First-principles data

Zn3WO6 (space group R3) by r²SCAN → formation energy per atom -1.88 eV/atom
Li4MnSi2O7 (space group Cc) by HSE06 → computed minimum direct energy gap 5.11 eV, calculated density 2.89 g cm⁻³, decomposition energy ΔEd (compound minus competing phases) 12 meV atom⁻¹
KTa10W40Te10 (space group I4/m) by r²SCAN → V/N 20.1 Å³/atom
HfTi2Co4Sn2Sb(132) surface (space group Imm2) by GGA-PBEsol → surface energy γ 1.88 J m⁻²
BaAu2NbS4 (space group P-1) by r²SCAN → V/N 26.0 Å³/atom
In5Al7O18 (space group P2221) by HSE06 → V/N 10.5 Å³/atom
BaSn2As2 (space group R-3m) by r2SCAN+rVV10 → G 32 GPa, tensile modulus 78 GPa
Ta3Ni2Ga (space group C2/m) by r²SCAN → calculated density 13.88 g cm⁻³, decomposition energy ΔEd (compound minus competing phases) 5 meV atom⁻¹, E_coh 6.33 eV/atom, DOS at the Fermi level 0.68 per eV per atom
Ba3B17O4 (space group Pmn21) by r²SCAN → formation energy per atom -1.15 eV/atom
Bi2WO7 (space group P2) by r2SCAN+rVV10 → formation energy per atom -1.66 eV/atom
Li2GeIrO6 (space group P2/c) by r²SCAN → G 63 GPa, tensile modulus 162 GPa
Zn4In2O6(O2) (space group P2/m) by r²SCAN → V/N 12.1 Å³/atom